formula  space group  system  functional  remark  lattice thermal conductivity suppression (1 − κ_L/κ_L,0) at 300 K [%]  increase in inverse thermal conductivity at 300 K [m K/kW]
4H-SiC  P63mc  Ba on C's site, 4H polytype, hexagonal (h) C site, charge +2, 2 unpaired electrons, no free-carrier scattering, 1e20 defects/cm³, averaged over directions  HSE06 (partly with r2SCAN force constants) + T-matrix and Boltzmann transport  the same calculation in r2SCAN missed its lab check on dopants that give free carriers; the defect's scattering is probably a little low; leaves out scattering by the defect's spin or reorientation; from a small supercell, whose images affect the defect strongly  72  5.3
bixbyite diindium trioxide  -  Ru_In center, In site of S6 symmetry, q = +2, 3 unpaired e⁻, no free-carrier scattering, n_d = 1×10²⁰ cm⁻³  HSE06 (partly with r2SCAN force constants) + T-matrix and Boltzmann transport  the same calculation in r2SCAN missed its lab check on dopants that give free carriers; the defect's scattering is probably a little low; leaves out scattering by the defect's spin or reorientation; the change in the bonds probably reaches beyond the atoms calculated  7.9  6.7
zinc-blende ZnSe  F-43m  Sn on Se's site, neutral, 2 unpaired electrons, 1e20 defects/cm³  r2SCAN + T-matrix and Boltzmann transport  this method missed its lab check; leaves out scattering by the defect's spin or reorientation; rough, as its electronic state depends on the k-points; rough, as a distortion around the defect is nearly unstable  56  71
alpha-Al2O3  R-3c  Bi on Al's site, charge +2, no free-carrier scattering, 1e20 defects/cm³, averaged over directions  HSE06 (partly with r2SCAN force constants) + T-matrix and Boltzmann transport  the same calculation in r2SCAN missed its lab check on dopants that give free carriers; the defect's scattering is probably a little low; may not be converged in the phonon mesh  36  15